First-principles data

tetragonal SnGa2CaN4 (space group I-42m)
functional: DFT (r2SCAN)
volume: 13.8 Å³/atom

hexagonal Fe3ZrGe2 (space group P6/mmm)
functional: DFT (r2SCAN)
lead of parallel spins with both orders on one structure: -105.9 meV per magnetic atom
change of the lead of parallel spins for each 1% more volume: 1.45 meV per magnetic atom
excess volume of parallel spins over the opposed order: 0.54 %
size of the moments with parallel spins over that in the opposed order: 1.02

tetragonal MgCs2H4 (space group I4/mmm)
functional: hybrid DFT (HSE06)
theoretical least direct gap: 4.24 eV

trigonal ordered MoSe0.5S1.5 (space group P3m1), (01-13) facet
functional: r2SCAN+rVV10
remark: may be polar
surface energy: 1.23 J/m2

orthorhombic ScLiF4 (space group Pbcn)
functional: DFT (r2SCAN)
bulk modulus: 76 GPa

YRh5 (space group P6/mmm), compare: mixture
functional: DFT (LDA)
theoretical band gap in LDA: 0.00 eV
lab value: band gap 0 eV (a metal, no gap)

Fe4CoSiB2 (space group I4/mcm)
functional: r2SCAN+DMFT at 600 K with a fixed double counting, paramagnetic
paramagnet's gap by DMFT: 0.0 eV
largest instantaneous local moment along one axis by DMFT: 1.86 μB
paramagnet's largest lasting local moment along one axis by DMFT: 0.75 μB

zinc blende AlP
functional: HSE06, without spin-orbit coupling
theoretical band gap in the cell: 2.29 eV
lab value: band gap 2.42 eV (cubic)

hexagonal Ti4ZnN3 (space group P63/mmc)
functional: DFT (r2SCAN)
net moment: 0.00 μB/atom

tetragonal ZrBaN2 (space group P4/nmm)
functional: diffusion Monte Carlo on cohesion (with LDA's fixed nodes)
cohesive energy by diffusion Monte Carlo: 5.86 eV per atom

Be2TeSe (space group P-4m2)
functional: hybrid DFT (HSE06)
theoretical least direct gap: 2.62 eV
theoretical band gap with spin-orbit coupling: 2.36 eV

monoclinic K2NHS2O6 (space group C2/c), (111) facet
functional: DFT (r2SCAN)
remark: perhaps lowered by a distortion
surface energy: 0.19 J/m2